Simulation summary

Ba3Hf2MoO9 (space group P-3m1, no. 164); DFT (PBEsol); electronic density of states near the Fermi level (within about 0.4 eV) 0.227 states/eV per atom; DOS spin polarization near EF 54.57 %; maximum site-projected spin moment 1.040 μB